Computed values

[DFT (PBEsol)] Fe4ZrCa (space group F-43m, #216): DOS near E_F (about ±0.2 eV) = 0.756 states/eV per atom, DOS spin polarization near E_F = 15.66 %, highest spin moment of any atom = 1.643 Bohr magnetons
[DFT-LDA] NbTiCa2O6 (space group P4/mmm, #123): DOS near E_F (about ±0.2 eV) = 0.196 states/eV per atom
[DFT (PBE)] Co3PtGeSi3 (space group Pm), on the lattice of Co3NiGeSi3: DOS near E_F (about ±0.2 eV) = 0.308 states/eV per atom
[DFT (PBE)] Ta3Mo2N5 (space group R-3m, #166), at 20 GPa (remark: doubtful): DOS near E_F (about ±0.2 eV) = 0.479 states/eV per atom
[DFT (PBE)] Ca2BiTaO6 (space group P4/mmm) (remark: doubtful): DOS near E_F (about ±0.2 eV) = 0.101 states/eV per atom
[DFT (PBEsol)] Mo2W2Nb (space group Fmmm, #69): DOS near E_F (about ±0.2 eV) = 0.488 states/eV per atom
[RPBE] GaSc (space group Pm-3m, #221): DOS near E_F (about ±0.2 eV) = 0.494 states/eV per atom, mean Fermi velocity ⟨v_F⟩ = 4.161 10⁵ m/s, polycrystalline shear modulus in the Voigt-Reuss-Hill approximation = 30.10 GPa, Young's modulus E in the Hill approximation = 79.05 GPa, elastic tensor component C11 = 83.70 GPa, elastic tensor component C12 = 63.79 GPa
[DFT-LDA] TaSi4C4Sn (space group R3m, #160): DOS near E_F (about ±0.2 eV) = 0.345 states/eV per atom